{"compound": "single bismuth adatom at an A-type step, with its square microfacet, on Zn(0001)", "method": "transition-state theory on r2SCAN+rVV10", "remark": "this method missed its lab check on barriers", "step-edge diffusion hop rate per path along the lower side of the step at 25 °C [s⁻¹]": 10000, "step-edge diffusion hop rate per path along the lower side of the step at 100 °C [s⁻¹]": 480000, "step-edge diffusion hop rate per path along the lower side of the step at 250 °C [s⁻¹]": 3.7e+07, "step-edge diffusion hop rate per path along the lower side of the step at 400 °C [s⁻¹]": 4.2e+08}
{"compound": "a single Ag adatom at an A step (with a square microfacet) of Pt(111)", "method": "transition-state theory on r2SCAN+rVV10 with PBEsol's prefactor", "remark": "this method missed its lab check on barriers; the slab's magnetism may be an artefact", "step-edge diffusion hop rate per path along the lower side of the step at 25 °C [s⁻¹]": 2.5e+06, "step-edge diffusion hop rate per path along the lower side of the step at 100 °C [s⁻¹]": 4.3e+07, "step-edge diffusion hop rate per path along the lower side of the step at 250 °C [s⁻¹]": 1.1e+09, "step-edge diffusion hop rate per path along the lower side of the step at 400 °C [s⁻¹]": 6.5e+09}
{"compound": "a single Zr adatom at an A step (with a square microfacet) of Co(0001)", "method": "transition-state theory on RPBE", "remark": "the same calculation in r2SCAN+rVV10 missed its lab check on barriers", "step-edge diffusion hop rate per path along the lower side of the step at 25 °C [s⁻¹]": 2e+09, "step-edge diffusion hop rate per path along the lower side of the step at 100 °C [s⁻¹]": 7.7e+09, "step-edge diffusion hop rate per path along the lower side of the step at 250 °C [s⁻¹]": 3.6e+10}